Simulation summary

| Compound | Functional | Remark | Result |
|---|---|---|---|
| Fm3̄m NiSi₂(110)/Fm3̄m GeTe(100) interface | r²SCAN+rVV10 | - | shortest distance across 2.40 Å; interface dipole 0.29 eV |
| Pm3̄m PbTiO₃(110)/R3̄c AlF₃(101̄4) heterointerface | r²SCAN+rVV10 with HSE06 band edges | - | valence offset (film less substrate) 3.93 eV; conduction offset (film less substrate) -4.11 eV |
| R3̄m Bi(011̄2)/Pa3̄ MgTe₂(110) interface | r²SCAN+rVV10 | this method failed a lab check: work of separation | work of separation 0.38 J/m² |
| P-3m1 MgCl2(0001) on R-3m NaInSe2(10-14) | r²SCAN+rVV10 | - | work of separation 0.19 J/m²; shortest distance across 3.31 Å; interface dipole -0.20 eV |
| P2₁/m ZrTe₃(001)/Im3̄m W(110) interface | r²SCAN+rVV10 | - | work of separation 1.77 J/m²; shortest distance across 2.77 Å; contact potential 0.01 eV |
| In(101)/MoO₂(010) | r²SCAN+rVV10 | - | spacing 2.25 Å |
| La₂Ni₃/CdSe(101̄0) Schottky contact | r²SCAN with HSE06 band edges | this method failed its lab check | electron barrier -0.38 eV; hole barrier 1.79 eV |
| Y(0001) on OsB2(110) (ruthenium diboride structure) | r²SCAN+rVV10 | this method failed its lab check | work of separation 4.02 J/m²; work of adhesion (at most twice the metal's surface energy) 2.42 J/m²; contact angle 0 degrees |